When Cu2In (space group Amm2) is calculated with vdW-DF, the density of states within about 0.2 eV of the Fermi level is 0.312 states/eV per atom.
We ran PBE on InVC2 (space group P3m1) (P3m1 chemical order, 50% hetero-pairs) and found that its volume is 14.2 Å³/atom.